Calculated properties

a-ZrO2/crystalline HfTa interface, with 7 interfacial O atoms per nm² / r²SCAN with HSE06 band edges (remark: a learned potential made the glass; doubtful) / hole barrier 4.294 eV
a-HfO2/largely disordered AlY interface, with 4.5 interfacial O atoms per nm² / r²SCAN with HSE06 band edges (remark: a learned potential made the glass; doubtful) / hole barrier 4.627 eV